Calculated properties

According to hybrid DFT (HSE06), Al0.75Sc0.25N (wurtzite), In content 8.33% of cation sites (zero external stress, random alloy modelled by one Al32Sc12In4N48 SQS, no domain walls) (remark: not checked against measurements) has an elastic constant C11 of 317 GPa, an elastic constant C12 of 143 GPa, an elastic constant C13 of 126 GPa, an elastic constant C33 of 250 GPa and an elastic constant C44 of 98 GPa.